DFT results

crystal  symmetry  case  functional  result
double perovskite Ca2NiO6Os  -  -  PBE+U  a-axis lattice constant 5.401 Å; b-axis lattice constant 5.618 Å; lattice parameter c 9.385 Å; interaxial angle β in the conventional cell 124.8 °
AuCuIn8Mn2  P422, #89  uniaxially strained by +2% along [110], zero transverse strain  PBE  magnetic moment per atom 0.0 μB/atom